HSE06 on r²SCAN geometries run on a-InGaZnO4 (cooling rate 3 K/ps), O atom (bonded to 1 In and 2 Ga at 1.85 to 2.10 Å), quenched structure 5, no defects (remark: such values missed their lab check; a learned potential made the glass) finished: ¹⁷O quadrupolar coupling constant C_Q = 3.31 MHz